AuTh2Nb3O12 in C2/c, #15 by r²SCAN -> rigidity modulus 31 GPa, E 86 GPa
Dy3O4I in P4/mmm, #123 by r²SCAN -> rigidity modulus 28 GPa, E 74 GPa
2H-CrS2 by r2SCAN+rVV10 -> rigidity modulus 30 GPa, E 73 GPa
Zn6As3Br2Cl in Pbam, #55 by r2SCAN+rVV10 -> rigidity modulus 18 GPa, E 47 GPa
Ce4PdO9 in Fmmm by r²SCAN -> rigidity modulus 69 GPa, E 183 GPa
LaY10AcN12 in P4mm, #99 by r²SCAN -> rigidity modulus 91 GPa, E 219 GPa
Pt4InSn3 in P63/mmc by r²SCAN -> rigidity modulus 44 GPa, E 121 GPa
CaHgO2 in P63/mmc by r²SCAN -> rigidity modulus 17 GPa, E 47 GPa
La4Pd2HfTe8 in I-4, #82 by r2SCAN+rVV10 -> rigidity modulus 25 GPa, E 66 GPa
Os2VGe in Fm-3m, #225 by r2SCAN+rVV10 -> rigidity modulus 127 GPa, E 334 GPa
ZrRhAs in Pnma by r²SCAN -> rigidity modulus 88 GPa, E 229 GPa
KNa10Al11O22 in Cm, #8 by r²SCAN -> rigidity modulus 47 GPa, E 119 GPa
antifluorite Rh2As by r²SCAN -> rigidity modulus 80 GPa, E 214 GPa
FeSe2 in P21/c, #14 by r2SCAN+rVV10 -> rigidity modulus 108 GPa, E 254 GPa
Y7Cr8O24 in Pm, #6 by r²SCAN -> rigidity modulus 94 GPa, E 244 GPa
BaLa2GeS2 in P-3m1 by r²SCAN -> rigidity modulus 33 GPa, E 83 GPa
Pt5Cd3 in P4/mmm, #123 by r²SCAN -> rigidity modulus 53 GPa, E 145 GPa
LaBiMgGeO6 in R3, #146 by r2SCAN+U -> rigidity modulus 82 GPa, E 207 GPa
alpha-Na3PO4 by r²SCAN -> rigidity modulus 30 GPa, E 75 GPa
Ba2La2Bi3 in P213, #198 by r2SCAN+rVV10 -> rigidity modulus 18 GPa, E 46 GPa
LaBiO4 in C2/c, #15 by r²SCAN -> rigidity modulus 53 GPa, E 138 GPa
MgBe2N2 in P-3m1, #164 by r2SCAN+rVV10 -> rigidity modulus 184 GPa, E 423 GPa
Sr3Nd8Ni8Sb8Te3 in Imm2, #44 by r2SCAN+rVV10 -> rigidity modulus 42 GPa, E 104 GPa
ZnPtV2O8 in Pnnm, #58 by r2SCAN+U -> rigidity modulus 50 GPa, E 126 GPa
CsSc8Te10 in P-3, #147 by r²SCAN -> rigidity modulus 29 GPa, E 73 GPa
Y3AlThGe3O14 in R-3m, #166 by r²SCAN -> rigidity modulus 113 GPa, E 288 GPa
Os2FeSb in Fm-3m, #225 by r²SCAN -> rigidity modulus 94 GPa, E 251 GPa
Li2Sn2TeSe2 in R-3m, #166 by r2SCAN+rVV10 -> rigidity modulus 25 GPa, E 63 GPa
AgAlSiTe4 in I-4, #82 by r2SCAN+rVV10 -> rigidity modulus 15 GPa, E 40 GPa
GaN by r²SCAN -> rigidity modulus 114 GPa, E 287 GPa [experiment: shear modulus 118 GPa, Young's modulus 305 GPa (hexagonal, Voigt average of measured single-crystal stiffnesses)]
Mg2Cu3Ge in P4132, #213 by r²SCAN -> rigidity modulus 60 GPa, E 150 GPa
In2GeTe6 in C2/c by r2SCAN+rVV10 -> rigidity modulus 10 GPa, E 25 GPa